MoO$_{4}$Zr (P2$_{1}$, monoclinic) (+4.5% uniaxial strain along [001]) was studied in DFT-PBEsol, where its volume equals 11 Å3/atom.